Computed values

According to transition-state theory on optB88-vdW//r2SCAN+rVV10, the reaction Ru(EtCp)(dmpd) → C14H19Ru* + H* (by C-H scission; Ru(EtCp)(dmpd) = (2,4-dimethylpentadienyl)(ethylcyclopentadienyl)ruthenium) at a full inhibitor layer of butanethiol (bound by BuSH → C4H9S* + ½ H2; 5.7 per nm²) on bare Ru(0001) (1.57 nm² cell, gas at 10 Pa) (remark: not checked against measurements; a surface atom is drawn up, over an unknown barrier; from a constrained structure, not a true saddle; the final products' energy is unknown; with estimated vibrations) has a base-10 logarithm of the per-site net rate in s⁻¹ at 150 °C, assuming no competing reactions of -53.0, a base-10 logarithm of the per-site net rate in s⁻¹ at 250 °C, assuming no competing reactions of -43.1 and a base-10 logarithm of the per-site net rate in s⁻¹ at 350 °C, assuming no competing reactions of -36.3. According to transition-state theory on r2SCAN+rVV10, the reaction OH* + triazole → C2H2N3* + H2O (triazole = 1,2,4-triazole) on a-SiO2 with a surface OH coverage of 4.1 per nm² (surface cell area 1.45 nm², p = 10 Pa) (remark: this method missed its lab check on sticking probabilities; one patch of a glass that a learned potential made; the slab has a lower form) has a base-10 logarithm of the per-site net rate in s⁻¹ at 150 °C, assuming no competing reactions of -5.2, a base-10 logarithm of the per-site net rate in s⁻¹ at 250 °C, assuming no competing reactions of -3.7, a base-10 logarithm of the per-site net rate in s⁻¹ at 350 °C, assuming no competing reactions of -3.4 and a base-10 logarithm of the per-site net rate in s⁻¹ at 450 °C, assuming no competing reactions of -3.1. At the transition-state theory on ωB97M-V//r2SCAN+rVV10 level, the reaction Si-H* + HfCp(NMe2)3 → Si-Hf(C5H5)(NMe2)2* + HNMe2 (HfCp(NMe2)3 = (cyclopentadienyl)tris(dimethylamido)hafnium) on H-passivated Si(100)-2×1 with each dimer atom bonded to one H (surface cell area 1.18 nm², p = 10 Pa) (remark: r2SCAN+rVV10 missed its lab check on sticking probabilities) shows a base-10 logarithm of the per-site net rate in s⁻¹ at 150 °C, assuming no competing reactions of -3.0, a base-10 logarithm of the per-site net rate in s⁻¹ at 250 °C, assuming no competing reactions of -2.9, a base-10 logarithm of the per-site net rate in s⁻¹ at 350 °C, assuming no competing reactions of -2.8 and a base-10 logarithm of the per-site net rate in s⁻¹ at 450 °C, assuming no competing reactions of -2.7. At the transition-state theory on optB88-vdW//r2SCAN+rVV10 level, the reaction MoOCl4 → MoOCl3* + Cl* on a-TiO2 with a surface OH coverage of 4.1 per nm² (surface cell area 1.46 nm², p = 10 Pa) (remark: r2SCAN+rVV10 missed its lab check on sticking probabilities; a lower path may exist; one patch of a glass that a learned potential made; the product can fall back, so it assumes a further step that takes 1 s) shows a base-10 logarithm of the per-site net rate in s⁻¹ at 150 °C, assuming no competing reactions of 3.0, a base-10 logarithm of the per-site net rate in s⁻¹ at 250 °C, assuming no competing reactions of -0.3, a base-10 logarithm of the per-site net rate in s⁻¹ at 350 °C, assuming no competing reactions of -2.6 and a base-10 logarithm of the per-site net rate in s⁻¹ at 450 °C, assuming no competing reactions of -4.2. According to transition-state theory on HSE06-D3(BJ)//r2SCAN+rVV10, the reaction Ru(cymene)(chd) → Ru(cymene)* + chd (Ru(cymene)(chd) = (1,3-cyclohexadiene)(p-cymene)ruthenium) on a-HfO2 with a surface OH coverage of 6.7 per nm² (surface cell area 1.19 nm², p = 10 Pa) (remark: r2SCAN+rVV10 missed its lab check on sticking probabilities; a lower path may exist; crowded by its periodic images; one patch of a glass that a learned potential made; with estimated vibrations) has a base-10 logarithm of the per-site net rate in s⁻¹ at 150 °C, assuming no competing reactions of -27.7, a base-10 logarithm of the per-site net rate in s⁻¹ at 250 °C, assuming no competing reactions of -20.1, a base-10 logarithm of the per-site net rate in s⁻¹ at 350 °C, assuming no competing reactions of -16.1 and a base-10 logarithm of the per-site net rate in s⁻¹ at 450 °C, assuming no competing reactions of -14.2. According to transition-state theory on r2SCAN+rVV10, the reaction HfCl4 → HfCl3* + Cl* on bare Si-Co-Si-terminated CoSi2(111) surface (surface cell area 1.10 nm², p = 10 Pa) (remark: this method missed its lab check on sticking probabilities; a higher saddle may lie on the way; an unconfirmed saddle; the product can fall back, so it assumes a further step that takes 1 s; with estimated vibrations) has a base-10 logarithm of the per-site net rate in s⁻¹ at 150 °C, assuming no competing reactions of 0.7, a base-10 logarithm of the per-site net rate in s⁻¹ at 250 °C, assuming no competing reactions of -1.8, a base-10 logarithm of the per-site net rate in s⁻¹ at 350 °C, assuming no competing reactions of -3.6 and a base-10 logarithm of the per-site net rate in s⁻¹ at 450 °C, assuming no competing reactions of -4.9. According to transition-state theory on r2SCAN+rVV10, the reaction Ru(tmm)(CO)3 → Ru(tmm)(CO)2* + CO (Ru(tmm)(CO)3 = tricarbonyl(trimethylenemethane)ruthenium) at a full inhibitor layer of 3-hexyne (bound by hexyne + H* → C6H11*; 2.7 per nm²) on OH-terminated a-MoO3 (4.1 OH/nm²) as a model for molybdenum native oxide (surface cell area 1.46 nm², p = 10 Pa) (remark: not checked against measurements; an unconfirmed saddle; one patch of a glass that a learned potential made; with estimated vibrations) has a base-10 logarithm of the per-site net rate in s⁻¹ at 150 °C, assuming no competing reactions of -17.4, a base-10 logarithm of the per-site net rate in s⁻¹ at 250 °C, assuming no competing reactions of -14.2 and a base-10 logarithm of the per-site net rate in s⁻¹ at 350 °C, assuming no competing reactions of -11.9. According to transition-state theory on optB88-vdW//r2SCAN+rVV10, the reaction Ru(chd)(CO)3 → C9H7O3Ru* + H* (by C-H scission, on the surface's metal atoms; Ru(chd)(CO)3 = tricarbonyl(1,3-cyclohexadiene)ruthenium) at a full inhibitor layer of butanethiol (bound by BuSH → C4H9S* + ½ H2; 5.6 per nm²) on clean TiN(100) (surface cell area 1.78 nm², p = 10 Pa) (remark: not checked against measurements; from a constrained structure, not a true saddle; its electronic state is in doubt; the final products' energy is unknown; the inhibitors move aside, over an unknown barrier; the reference layer relaxed to a lower form; with estimated vibrations) has a base-10 logarithm of the per-site net rate in s⁻¹ at 150 °C, assuming no competing reactions of -60.7, a base-10 logarithm of the per-site net rate in s⁻¹ at 250 °C, assuming no competing reactions of -49.5 and a base-10 logarithm of the per-site net rate in s⁻¹ at 350 °C, assuming no competing reactions of -41.8. At the transition-state theory on rev-vdW-DF2//r2SCAN+rVV10 level, the reaction [C2H5O]* + Hf(NMe2)4 → NMe2* + [C2H5O]Hf(NMe2)3 (Hf(NMe2)4 = tetrakis(dimethylamido)hafnium) at a full inhibitor layer of ethanol (bound by EtOH + OH* → C2H5O* + H2O; 5.4 per nm²), less one molecule per cell, on a-Al2O3 with a surface OH coverage of 7.2 per nm² (surface cell area 1.11 nm², p = 10 Pa) (remark: not checked against measurements; from a constrained structure, not a true saddle; one patch of a glass that a learned potential made; the separated products may be too high; the slab has a lower form; with estimated vibrations) shows a base-10 logarithm of the per-site net rate in s⁻¹ at 150 °C, assuming no competing reactions of -12.5, a base-10 logarithm of the per-site net rate in s⁻¹ at 250 °C, assuming no competing reactions of -11.1 and a base-10 logarithm of the per-site net rate in s⁻¹ at 350 °C, assuming no competing reactions of -10.2. According to transition-state theory on optB88-vdW//r2SCAN+rVV10, the reaction Ge-H* + aniline → Ge-NHPh* + H2 on Si0.5Ge0.5(100), with OH on each dimer's Si and H on its Ge, on alternate sides of the row (surface cell area 1.22 nm², p = 10 Pa) (remark: r2SCAN+rVV10 missed its lab check on sticking probabilities; one random arrangement of the alloy; with estimated vibrations) has a base-10 logarithm of the per-site net rate in s⁻¹ at 150 °C, assuming no competing reactions of -11.7, a base-10 logarithm of the per-site net rate in s⁻¹ at 250 °C, assuming no competing reactions of -9.7, a base-10 logarithm of the per-site net rate in s⁻¹ at 350 °C, assuming no competing reactions of -8.4 and a base-10 logarithm of the per-site net rate in s⁻¹ at 450 °C, assuming no competing reactions of -7.4. At the transition-state theory on r2SCAN+rVV10 level, the reaction Hf(NMe2)4 → C8H23HfN4* + H* (by C-H scission; Hf(NMe2)4 = tetrakis(dimethylamido)hafnium) at a full inhibitor layer of pyridine (bound by pyridine → C5H4N* + ½ H2; 4.6 per nm²) on pristine Mo(110) (surface cell area 1.54 nm², p = 10 Pa) (remark: not checked against measurements; a product has no bond to the surface, and might desorb; assumes that the H is carried off; with estimated vibrations) shows a base-10 logarithm of the per-site net rate in s⁻¹ at 150 °C, assuming no competing reactions of -22.0, a base-10 logarithm of the per-site net rate in s⁻¹ at 250 °C, assuming no competing reactions of -19.0 and a base-10 logarithm of the per-site net rate in s⁻¹ at 350 °C, assuming no competing reactions of -16.9. At the transition-state theory on r2SCAN+rVV10 level, the reaction N-H* + Hf(NMe2)4 → N-Hf(NMe2)3* + HNMe2 (Hf(NMe2)4 = tetrakis(dimethylamido)hafnium) at a full inhibitor layer of trichloro(propyl)silane (bound by Si(nPr)Cl3 + H* → SiC3H7Cl2* + HCl; 2.6 per nm²), less one molecule per cell, on amorphous Si3N4 with surface densities of 4.3 NH2 and 4.3 NH per nm² (surface cell area 1.16 nm², p = 10 Pa) (remark: not checked against measurements; its edge-sharing tetrahedra may be unusually reactive; one patch of a glass that a learned potential made; the slab has a lower form; with estimated vibrations) shows a base-10 logarithm of the per-site net rate in s⁻¹ at 150 °C, assuming no competing reactions of -14.0, a base-10 logarithm of the per-site net rate in s⁻¹ at 250 °C, assuming no competing reactions of -12.6 and a base-10 logarithm of the per-site net rate in s⁻¹ at 350 °C, assuming no competing reactions of -11.7. According to transition-state theory on optB88-vdW//r2SCAN+rVV10, the reaction RuCp2 → C10H9Ru* + H* (by C-H scission; RuCp2 = bis(cyclopentadienyl)ruthenium) at a full inhibitor layer of butylphosphonic acid (bound by BuPO3H2 → PC4H10O3* + ½ H2; 5.4 per nm²), less one molecule per cell, on bare Cu(111) (1.48 nm² cell, gas at 10 Pa) (remark: not checked against measurements; a higher saddle may lie on the way; an unconfirmed saddle; assumes that the H is carried off; the inhibitors move aside, over an unknown barrier; the reference layer relaxed to a lower form; with estimated vibrations) has a base-10 logarithm of the per-site net rate in s⁻¹ at 150 °C, assuming no competing reactions of -39.3, a base-10 logarithm of the per-site net rate in s⁻¹ at 250 °C, assuming no competing reactions of -31.7 and a base-10 logarithm of the per-site net rate in s⁻¹ at 350 °C, assuming no competing reactions of -26.6. According to transition-state theory on rev-vdW-DF2//r2SCAN+rVV10, the reaction Si(nPr)Cl3 → SiC3H7Cl* + Cl* + Cl* (in which further bonds part too; Si(nPr)Cl3 = trichloro(propyl)silane) on pristine W(110) (surface cell area 1.13 nm², p = 10 Pa) (remark: this method missed its lab check on sticking probabilities; a lower path may exist; other bonds change too) has a base-10 logarithm of the per-site net rate in s⁻¹ at 150 °C, assuming no competing reactions of 3.6, a base-10 logarithm of the per-site net rate in s⁻¹ at 250 °C, assuming no competing reactions of 2.8, a base-10 logarithm of the per-site net rate in s⁻¹ at 350 °C, assuming no competing reactions of 2.2 and a base-10 logarithm of the per-site net rate in s⁻¹ at 450 °C, assuming no competing reactions of 1.8. According to transition-state theory on rev-vdW-DF2//r2SCAN+rVV10, the reaction Mo(C6H6)2 → C12H11Mo* + H* (by C-H scission) on Cu native-oxide surrogate, Cu2O(100) with 5.6 bridging OH per square nanometer (surface cell area 1.43 nm², p = 10 Pa) (remark: this method missed its lab check on sticking probabilities; a by-product's leaving isn't counted; a lower path may exist; a structure isn't fully relaxed; the product can fall back, so it assumes a further step that takes 1 s) has a base-10 logarithm of the per-site net rate in s⁻¹ at 150 °C, assuming no competing reactions of -8.6, a base-10 logarithm of the per-site net rate in s⁻¹ at 250 °C, assuming no competing reactions of -6.9, a base-10 logarithm of the per-site net rate in s⁻¹ at 350 °C, assuming no competing reactions of -6.7 and a base-10 logarithm of the per-site net rate in s⁻¹ at 450 °C, assuming no competing reactions of -7.4.